First-principles data

SiH2Cl adsorbed on Ru/Si-terminated CsCl-type RuSi(110) precovered with 2.1 tmm per nm², 0.97 nm² cell, tmm: trimethylenemethane by rev-vdW-DF2 → shortest Si–Ru bond length between adsorbate and surface 2.36 Å, shortest bond between an Si atom of the adsorbate and an Si atom of the surface 2.85 Å, shortest H–Ru bond length between adsorbate and surface 1.70 Å, longest silicon-hydrogen bond length in the adsorbate 1.79 Å, d(Si–Cl) in the adsorbate 2.12 Å